Compound & Symmetry & Theory & Volume-specific absorption cross-section σ$_{abs}$/V of a small sphere in H₂O (400–700 nm) [μm²/μm³] & Volume-specific absorption cross-section σ$_{abs}$/V of a small sphere in H₂O (700–1350 nm) [μm²/μm³] \\
\hline
Ti-V-Mn compound TiVMn$_2$ & P4/mmm & r²SCAN & 12 & 5.4 \\
Ca2Rh2CuSi3 & Amm2 & r²SCAN & 21 & 4.9 \\
Nb13W3 & Amm2 & r²SCAN & 12 & 4.7 \\
Ca-Y-Ga compound CaY$_2$Ga$_6$ & P6/mmm & r²SCAN & 16 & 7.2 \\
La-Pt-Au-In compound La$_3$Pt$_2$AuIn$_3$ & P$\bar{6}$2m & r²SCAN & 17 & 4.3 \\
Sc-Co-Ni-Ga compound Sc$_2$CoNiGa$_4$ & Amm2 & r²SCAN & 16 & 5.6 \\
NiIrSi$_2$ (nickel iridium silicide) & Pmm2 & r²SCAN & 10 & 5.7 \\
Y-Mg-Au compound YMg$_2$Au$_3$ & P$\bar{3}$m1 & r²SCAN & 25 & 2.6 \\
Ag-Al-Sn compound Ag$_8$Al$_2$Sn & C2/m & r²SCAN & 18 & 2.9 \\
antiperovskite La$_3$InO & Pm$\bar{3}$m & r2SCAN+rVV10 & 24 & 4.9 \\
Ca2NiAgN & P4/mmm & r²SCAN & 26 & 5.4 \\
SrMgPd$_2$Ge$_2$ (strontium magnesium palladium germanide) & P$\bar{3}$m1 & r²SCAN & 33 & 4.7 \\